Calculated properties

According to LDA, AlV2O4 (space group Fd-3m) (started as Fd-3m) (remark: doubtful: it includes the strain energy of another functional's geometry) has an enthalpy of formation of -2.62 eV/atom. At the rev-vdW-DF2 level, PbSi4C3Ge2 (space group R3m) shows an enthalpy of formation of 0.13 eV/atom.